Within mBJ, substitutional Sc on the Sr site in ZnSr₂N₂ in I4/mmm (1 in 10) (remark: doubtful) is found to have a net spin moment of the cell of 0.001 μB and a largest spin moment on one atom of 0.001 μB.
Substitutional Ge on the Bi site (site 2 of 2) in Bi₃Ga₄Sb in I4mm (1 in 12) was studied in r2SCAN (remark: doubtful), where its density of states within about 0.4 eV of the Fermi level equals 0.314 states/eV per atom.
Within PBEsol, substitutional Bi on the Hf site in HfZrGeTiO₈ in I4̄ (1 in 4) is found to have a calculated widest gap near the Fermi level of 2.251 eV and a calculated gap between filled and empty levels of 0.000 eV.
Within PBE, the (001) surface of Zr2TiN3 in I4/mmm (13.5 Å film) is found to have a density of states within about 0.2 eV of the Fermi level of 0.373 states/eV per atom.
Within PBEsol, Ga₃AlAg₄Se₄Te₄ in C2 is found to have a formation energy of -0.33 eV per atom.
Within BLYP, Ni3Au2Ag3Sn4 in P2/m is found to have a density of states within about 0.4 eV of the Fermi level of 0.486 states/eV per atom.
A (010)-oriented surface of α-PdBi₂ in C2/m (8.5 Å film) was studied in PBEsol, where its surface energy equals 0.77 J/m².
Within PET-OMAD-S (machine-learned potential), PbSnSi₂Ge₄ in Cm is found to have a transverse speed of sound in a polycrystal of 2.279 km/s and an elastic Debye temperature of 258.0 K.
Within PBEsol, Lu₄SO₅ in C2 is found to have a mean electronic relative permittivity of 4.826 and a long-wavelength refractive index (mean over directions) of 2.197.
Janus SnSSe in P3m1 was studied in PBE+D3(BJ), where its volume equals 24.0 Å³ per atom.
Within r2SCAN, a (001)-oriented surface of BeAu in P2₁3 (9.3 Å film) is found to have a surface energy of 1.16 J/m².
Within PET-OMat-S (machine-learned potential), a (111)-oriented surface of cesium tin(IV) iodide double perovskite (7.0 Å film) is found to have a surface energy of 0.03 J/m².
A (010)-oriented surface of PtIrSi₂ in P2₁/m (7.1 Å film) was studied in r2SCAN (remark: doubtful: it includes the strain energy of another functional's geometry), where its surface energy equals 2.07 J/m².
NbTaLiNaO₆ in R3 was studied in SevenNet-0 (machine-learned potential), where its bulk modulus equals 97 GPa.
Within r2SCAN, perovskite rubidium manganese fluoride in Pm3̄m (remark: not the ground state) is found to have a largest spin moment on one atom of 4.633 μB.
zinc blende cadmium sulfide was studied in PET-OMAD-S+D3(BJ) (machine-learned potential), where its shear modulus (Hill average) equals 15.51 GPa, its Young's modulus (Hill average) equals 43.11 GPa, its elastic constant C11 equals 75.86 GPa, its elastic constant C12 equals 59.39 GPa, its elastic constant C44 equals 23.67 GPa and its Poisson's ratio (Hill average) equals 0.389. In the lab, CdS (hexagonal, P63mc) shows a shear modulus of 15 GPa (polycrystal, 293 K), a Young's modulus of 42 GPa (293 K, polycrystal average from single-crystal data) and a Poisson's ratio of 0.38 (293 K, polycrystal average from single-crystal data).
Within BLYP, sulvanite (VCu₃S₄) is found to have a hole mass (harmonic mean over directions) of 0.841 m_e.
NbTaK₂O₆ in Fm3̄m was studied in MACE-MPA-0+D3(BJ) (machine-learned potential), where its formation energy equals -2.77 eV per atom.
A (110)-oriented surface of chalcopyrite Ga₂PAs in I4̄2d (13.7 Å film) was studied in r2SCAN, where its electron affinity equals 4.25 eV.
A (110)-oriented surface of SnS (tin monosulfide) in Pnma (5.6 Å film) was studied in HSE06@PBE, where its ionization potential equals 5.47 eV. When SnS (Pnma) is measured, the ionisation energy is 4.71 eV (single crystal, 300 K, XPS).
A neutral missing Te atom (6-fold site) in a sheet of Sb₂SSeTe (20-atom cell) was studied in PBEsol, where its height between the outermost atoms equals 7.411 Å, its mean outward shift of the defect site's first shell of neighbours equals -0.164 Å and its largest shift of a host atom equals 0.526 Å.
Substitutional As on the S site (next to 3 Hf) in ZrHfS₂Se₂ in P3m1 (under +2.4% of biaxial strain in the (0001) plane, 1 in 8) was studied in HSE06 (remark: doubtful), where its calculated widest gap near the Fermi level equals 0.588 eV, its net spin moment of the cell equals 0.500 μB and its largest spin moment on one atom equals 0.107 μB.
Within HSE06@PBE, the (10-10) surface of wurtzite GaN in P63mc (8.4 Å film) is found to have an ionization potential of 6.52 eV. In the lab, GaN (P63mc) shows an ionisation energy of 7.5 eV (p-type; sum of electron affinity and band gap).
A 2D slab of MnP₂SnS₆ was studied in r2SCAN, where its ionization potential equals 5.49 eV.